Relaxed structures from a DFT study of interstitial H near the interface of amorphous Al2O3 on amorphous Si3N4

They can include metastable forms and reference structures, such as a clean host or a free molecule. Learned potentials proposed many of the starting structures, and made any amorphous part.

A periodic cell (Al104HN144O156Si108, charge -1), relaxed in HSE06:
513
Lattice="11 11 0 -11 11 0 0 0 22.616" pbc="T T T"
Si 0.859 6.193 0.149
O 3.888 7.59 0.102
Si 0.87 17.192 0.138
O 0.101 4.731 0.213
Si -5.169 12.138 0.232
Si 5.843 12.156 0.222
N -4.418 13.683 0.223
N 6.599 13.701 0.192
O 0.116 15.735 0.23
N 4.528 15.86 0.264
N -0.25 1.931 0.406
N 4.512 4.917 0.409
N 0.105 10.244 0.44
N -0.272 12.932 0.41
N 0.125 21.23 0.446
O -0.008 7.522 0.488
O 0.016 18.52 0.496
Si -0.871 8.892 0.712
Si 6 15.212 0.743
Si -0.861 19.88 0.727
N 2.293 3.235 0.802
Al -8.993 9.903 0.754
Al 1.981 9.895 0.772
N 2.291 14.223 0.767
Si -5.025 15.19 0.801
Al -2.167 2.386 0.96
Al -2.214 13.38 0.954
H 6.241 7.121 1.124
O -2.399 11.572 1.105
O 8.646 11.597 1.116
Si -7.83 12.748 1.082
Si 3.166 12.738 1.07
N 2.131 6.026 1.236
N 2.199 17.032 1.167
N -9.034 11.618 1.337
N 1.955 11.621 1.329
Si 3.151 15.615 1.269
Si 3.119 4.633 1.361
N -4.098 9.128 1.384
N 6.968 9.214 1.409
Si 3.303 18.315 1.405
Si 0.297 0.653 1.514
Si 0.289 11.662 1.512
Si 3.167 7.333 1.582
N -2.231 6.043 1.661
N -2.251 17.042 1.687
N -4.93 11.569 1.81
N 6.108 11.649 1.815
N -8.515 8.68 2.019
Si -3.497 10.7 1.985
Si 7.52 10.757 1.996
N 2.316 8.702 2.11
N -4.571 4.665 2.329
N -1.503 8.991 2.262
N -1.456 19.954 2.293
N -6.312 6.996 2.388
Si 5.809 8.28 2.384
N -4.611 15.677 2.386
Si -5.148 8.342 2.522
N 4.033 12.87 2.542
Si -2.356 7.495 2.617
N -6.958 12.868 2.558
Si -2.419 18.515 2.617
N -2.163 3.176 2.68
Si -2.859 4.749 2.66
N 4.47 7.02 2.654
N -2.199 14.164 2.678
Si -2.89 15.747 2.685
N 3.629 4.465 3.046
N 4.778 9.598 2.964
Si -6.108 11.393 3.049
Si 4.899 11.391 3.01
N 3.676 15.481 2.962
N -0.071 0.305 3.148
N -6.171 9.58 3.126
N -0.084 11.328 3.147
Si 5.036 5.465 3.245
Si 5.096 16.454 3.16
N -3.917 7.475 3.345
N 7.016 7.503 3.333
Si -7.812 9.282 3.459
Si 3.173 9.298 3.463
Si -1.301 10.132 3.586
Si 9.705 10.117 3.594
N -2.91 10.778 3.636
N 8.117 10.807 3.642
Si -7.641 13.911 3.739
Si 3.364 13.932 3.708
N -8.145 10.944 3.901
N 2.845 10.966 3.913
N 1.675 2.49 3.985
N -1.525 7.21 4.044
N 1.674 13.523 3.967
N 0.348 4.919 4.128
Si -9.666 11.822 4.054
Si 1.33 11.847 4.054
N 0.337 15.96 4.149
N -1.679 18.187 4.098
Si -2.146 3.113 4.436
N -2.583 4.975 4.445
Si -2.154 14.105 4.436
N 5.603 11.677 4.539
N -2.582 15.94 4.468
N -5.389 11.709 4.554
Si -0.857 5.82 4.688
Si -3.768 6.432 4.708
Si -0.907 16.818 4.705
Si -3.756 17.472 4.694
N -5.308 5.639 4.784
N -5.277 16.627 4.826
Si 0.703 3.563 4.978
Si -3.782 11.434 4.974
Si 7.217 11.439 4.966
Si 0.696 14.588 4.971
N -8.244 8.79 5.114
N 2.779 8.819 5.134
N -0.962 9.504 5.16
N -0.962 20.486 5.165
N -3.319 13.18 5.299
N 7.667 13.201 5.284
N 4.023 13.783 5.338
N -6.981 13.77 5.362
N -0.776 2.799 5.499
N -0.771 13.798 5.491
Si -1.668 7.975 5.584
Si -8.273 10.486 5.595
Si 2.715 10.51 5.595
Si -1.715 18.988 5.635
N -9.829 11.226 5.681
N 1.159 11.255 5.686
Si -6.105 12.379 5.907
Si 4.89 12.377 5.883
N -3.366 7.471 5.995
N -3.408 18.481 6.025
N -0.742 6.686 6.208
N -0.764 17.696 6.216
N -3.79 10.304 6.342
N 7.21 10.317 6.342
Si 5.215 5.526 6.435
Si -0.122 10.421 6.353
Si 5.195 16.522 6.412
Si -0.118 21.408 6.351
N 1.496 3.727 6.512
Si 2.964 7.84 6.486
N 1.493 14.726 6.508
Si 2.949 18.826 6.479
N -7.181 11.268 6.628
N 3.812 11.285 6.626
Si 3.167 3.438 6.696
N -6.375 7.23 6.718
N 4.629 7.234 6.739
Si 3.163 14.432 6.685
Si -3.822 13.897 6.813
Si 7.173 13.903 6.805
N -1.26 11.505 7.05
N 9.75 11.504 7.043
N 3.782 15.948 7.044
N 3.791 4.951 7.053
Si -3.812 8.666 7.083
Si 7.16 8.683 7.096
Si -0.965 2.17 7.167
N 1.851 6.736 7.233
N -4.95 12.631 7.19
N 6.043 12.639 7.175
Si -0.964 13.169 7.162
N 1.842 17.727 7.229
N -4.723 15.364 7.277
N 6.279 15.381 7.258
Si -2.634 10.692 7.544
Si 8.374 10.695 7.536
Si 0.173 6.506 7.569
N 0.453 9.426 7.62
Si 0.162 17.503 7.567
N 0.45 20.418 7.622
N -2.21 8.995 7.67
N 8.79 8.993 7.657
N -2.382 2.875 7.819
N -7.811 8.973 7.836
N -2.378 13.873 7.824
N 3.194 8.981 7.853
Si 0.878 3.924 8.133
N -7.512 13.52 8.128
N 3.489 13.525 8.124
Si 0.877 14.922 8.13
Si 2.939 5.835 8.238
Si -6.442 7.993 8.237
Si -7.472 11.827 8.222
Si 3.528 11.833 8.22
Si 2.934 16.832 8.236
Si 4.556 7.998 8.254
N 0.252 2.38 8.471
N -0.305 5.072 8.466
N 0.254 13.378 8.47
N -0.308 16.069 8.466
N -4.816 8.423 8.557
N 6.176 8.444 8.572
Si -0.832 8.859 8.614
Si -9.173 9.645 8.629
Si 1.829 9.651 8.632
Si -0.836 19.855 8.615
N -8.955 11.314 8.819
N 2.049 11.319 8.823
Si -4.736 12.108 8.828
Si 6.264 12.11 8.812
N -0.316 7.365 8.969
N 7.618 11.044 9.04
Si -4.964 15.053 9.038
Si 6.033 15.062 9.028
N -0.318 18.363 8.97
N 2.148 4.598 9.07
N -3.387 11.039 9.05
N 2.145 15.598 9.069
N 3.823 6.877 9.396
N -6.231 11.478 9.379
N 4.773 11.477 9.372
N 3.823 17.877 9.385
Si -2.714 3.243 9.477
Si -2.709 14.24 9.479
Si 3.259 3.426 9.591
N -3.502 4.808 9.585
N -4.296 13.543 9.581
N 6.698 13.548 9.563
Si 3.257 14.428 9.59
N -3.496 15.805 9.579
Si 1.184 1.533 9.675
Si 1.184 12.535 9.677
Si -0.414 6.03 9.948
Si -0.414 17.027 9.948
N -1.082 9.788 9.97
N -6.335 15.302 10.005
N 4.664 15.305 10.001
N -1.083 20.788 9.967
Si -4.806 8.438 10.292
Si 6.192 8.442 10.302
N 1.606 9.146 10.265
N 1.608 20.144 10.263
Si -2.613 10.324 10.434
Si 8.386 10.328 10.427
N 2.333 2.448 10.628
N 2.333 13.451 10.63
Al -7.928 8.116 10.693
Al 3.068 8.121 10.698
N -1.655 3.073 10.818
O -4.699 6.748 10.842
O 6.302 6.75 10.835
N -6.297 9.101 10.84
N -1.65 14.067 10.818
Si -3.332 5.739 10.903
O -1.785 6.188 10.914
N 4.701 9.104 10.854
Si -6.416 10.846 10.947
Si 4.584 10.85 10.943
Si -3.332 16.74 10.891
O -1.785 17.188 10.913
Si 0.303 21.047 10.948
N 0.27 0.833 10.968
Al 4.561 5.811 11.027
Si 0.302 10.045 10.952
N 0.275 11.831 10.972
Al 4.572 16.807 11.033
O 0.714 5.914 11.069
O 0.715 16.91 11.068
N -3.524 9.047 11.202
N 7.481 9.049 11.197
Si -1.162 1.6 11.561
Si -1.156 12.596 11.563
N -2.341 11.425 11.673
N 8.653 11.432 11.663
O 3.425 6.903 11.942
O -7.741 11.111 11.926
O 3.256 11.114 11.914
O 3.44 17.9 11.94
N -5.319 11.426 12.127
N 5.682 11.429 12.121
Al -8.339 12.764 12.306
Al 2.656 12.76 12.307
Al -1.762 3.999 12.424
O -3.323 4.982 12.443
O -0.015 9.578 12.421
Al -1.767 14.999 12.418
O -3.331 15.967 12.417
O -0.007 20.589 12.421
O 4.964 5.192 12.789
Al 0.951 5.804 12.766
O 4.97 16.177 12.803
Al 0.943 16.799 12.766
Al -3.641 11.306 12.892
Al 7.36 11.308 12.887
Al -3.693 8.468 12.981
Al 7.321 8.462 12.972
O -6.999 13.771 13.072
O 3.995 13.77 13.081
O -1.195 2.321 13.175
O -1.175 13.321 13.175
O 2.007 4.454 13.348
O -0.417 4.697 13.258
O -0.427 15.702 13.254
Al -6.245 10.238 13.401
Al 4.767 10.225 13.394
Al 5.346 12.747 13.43
Al -5.648 12.756 13.435
O 1.995 15.446 13.35
O -4.829 7.243 13.475
Al 4.316 7.242 13.462
O 6.178 7.242 13.465
Al -6.691 7.251 13.468
O 1.438 1.713 13.706
O 1.121 7.191 13.719
Al -1.065 9.731 13.712
O 1.437 12.702 13.708
O 1.138 18.193 13.707
Al -1.053 20.726 13.716
Al -4.5 5.496 13.82
O -2.12 8.275 13.811
Al -4.491 16.49 13.791
O -2.106 19.271 13.797
Al 0.663 3.376 13.927
Al 3.703 4.41 13.939
O 3.95 8.849 13.91
O -7.062 8.858 13.904
O 6.635 9.847 13.883
O -4.378 9.852 13.901
O -3.913 12.774 13.92
O 7.081 12.775 13.922
Al 0.637 14.359 13.911
Al 3.688 15.407 13.937
O 8.754 10.912 14.249
O -2.257 10.91 14.257
O -6.516 11.587 14.484
O 4.468 11.578 14.467
O 3.814 6.17 14.771
Al -2.191 12.704 14.843
Al 8.811 12.716 14.837
O 3.825 17.172 14.779
O 0.277 9.871 14.88
O 0.291 20.865 14.883
Al 0.871 8.207 15.023
Al -9.994 11.54 15.046
O -3.093 16.948 15.008
Al 0.893 19.198 15.02
O -3.13 5.979 15.087
Al 1.005 11.536 15.057
O -5.034 15.268 15.096
O 5.971 15.289 15.151
Al -2.183 7.433 15.412
Al -2.166 18.403 15.387
O -2.238 3.429 15.485
Al 7.494 10.26 15.549
O -2.236 14.408 15.476
O 3.405 3.682 15.644
Al -3.529 10.276 15.571
O -0.487 1.262 15.704
O 0.582 3.57 15.698
O -0.495 12.252 15.715
O 0.571 14.549 15.682
O 3.401 14.688 15.657
O -0.476 7.406 15.969
O -0.459 18.4 15.956
O -8.66 11.132 16.107
O 2.346 11.127 16.113
Al -3.519 15.561 16.138
Al -3.52 4.577 16.186
Al 3.086 6.781 16.221
O 2.184 8.3 16.19
Al -6.738 11.269 16.206
Al 4.274 11.263 16.192
Al 3.108 17.764 16.241
O 2.208 19.284 16.194
O -2.896 8.782 16.34
O 8.124 8.76 16.318
O 6.049 10.721 16.388
O -2.836 11.874 16.436
O 8.185 11.871 16.432
O -4.969 10.701 16.453
Al -6.02 14.473 16.495
Al 4.963 14.47 16.502
Al -0.914 3.582 16.643
O 1.749 5.695 16.592
Al -0.921 14.566 16.642
O 1.759 16.682 16.575
Al 2.011 3.947 16.701
Al 1.982 14.933 16.684
O -6.12 12.77 16.887
O 4.887 12.77 16.876
Al 0.17 6.301 17.195
Al 0.174 17.285 17.181
O -1.211 5.192 17.334
Al -8.668 9.722 17.264
Al 2.355 9.721 17.276
Al -4.382 12.341 17.303
Al 6.62 12.297 17.277
O -4.207 14.231 17.337
O 6.827 14.194 17.348
O -1.192 16.181 17.294
Al -1.08 11.809 17.369
Al 9.92 11.818 17.356
O -4.168 16.707 17.4
O -4.207 5.678 17.561
O 4.139 6.897 17.601
O -7.018 10.115 17.589
O 4.01 10.126 17.589
O 4.151 17.824 17.654
O -1.393 2.501 17.959
Al 5.876 7.013 18.04
O -1.405 13.492 17.969
O -6.495 15.179 18.045
O -1.416 10.185 18.057
O 9.563 10.2 18.057
O 4.556 15.157 18.091
Al -5.153 6.976 18.236
Al -2.789 8.967 18.232
Al 8.214 8.962 18.222
O 1.517 3.431 18.317
O -4.638 8.612 18.304
O 6.379 8.647 18.251
O 1.499 14.426 18.306
O 0.483 0.815 18.364
O 0.493 11.806 18.356
O 1.391 9.275 18.635
Al -5.578 10.113 18.625
O 1.333 20.276 18.595
Al 5.41 10.096 18.681
Al 6.317 15.328 18.737
O 0.791 6.456 18.817
O -2.035 7.446 18.823
O -4.289 11.396 18.839
O 6.694 11.391 18.835
Al -4.742 15.499 18.756
O 0.845 17.442 18.789
O -2.02 18.449 18.829
Al 3.802 6.226 19.297
Al -0.001 10.289 19.291
Al 3.65 17.231 19.297
Al -0.026 21.294 19.282
Al 1.481 1.923 19.424
Al -1.792 5.776 19.383
Al 1.47 12.922 19.422
Al -1.849 16.791 19.425
Al -1.779 3.164 19.517
O 5.545 6.108 19.541
Al -1.83 14.182 19.51
O -3.074 4.477 19.595
Al -6.986 14.383 19.613
O -3.102 15.501 19.57
O -7.733 12.798 19.692
O 3.257 12.802 19.708
Al 4.017 14.376 19.651
O -0.636 4.472 19.768
O -5.638 6.168 19.837
O -0.675 15.495 19.754
Al 1.134 4.826 19.914
Al 1.311 7.812 19.878
Al 1.088 15.813 19.909
Al 1.267 18.824 19.852
O 2.98 4.828 19.956
O 3.139 7.674 20.05
O 2.94 15.796 19.97
O 3.079 18.732 19.995
O -2.991 9.46 20.076
O 7.995 9.451 20.079
O -6.482 10.177 20.155
O 4.494 10.159 20.187
O 5.706 14.434 20.181
O -5.317 14.452 20.155
Al -3.105 11.312 20.302
Al 7.898 11.295 20.297
O 8.124 13.092 20.348
O -0.123 8.78 20.399
O -1.217 11.273 20.446
O -2.908 13.113 20.367
O -0.141 19.785 20.397
O 9.79 11.259 20.456
Al -1.779 8.192 20.599
Al -1.796 19.194 20.615
O -9.597 11.534 20.702
O 1.387 11.535 20.697
O 1.073 3.155 20.917
O 1.024 14.151 20.907
Al 3.308 11.34 20.973
Al -7.672 11.36 20.961
O -1.903 6.457 21.085
O 1.125 17.313 21.145
O -1.946 17.465 21.116
O 1.154 6.314 21.166
Al -6.899 8.718 21.17
Al 4.087 8.69 21.237
Al -3.832 14.447 21.221
Al 7.227 14.41 21.209
O -5.089 8.111 21.46
O 5.857 8.132 21.487
Al -0.062 0.512 21.704
Al -0.078 11.525 21.701
Al -5.671 6.353 21.846
O -4.253 11.068 21.796
O 6.759 11.086 21.789
O -8.125 9.778 21.886
O 2.825 9.768 21.888
O -4.16 5.288 22.209
Al -3.942 9.249 22.177
Al 7.053 9.262 22.202
O -4.187 16.217 22.232
O -2.214 3.744 22.276
O -2.136 8.787 22.276
O -2.221 14.739 22.278
O -2.125 19.796 22.287
N -6.817 12.205 22.412
N 4.189 12.189 22.412
Al -2.286 5.497 22.521
Al 5.415 6.571 22.483
O -7.078 7.463 22.488
Al -2.344 16.487 22.548
Si 0.81 3.258 22.569
Si 0.787 14.255 22.566
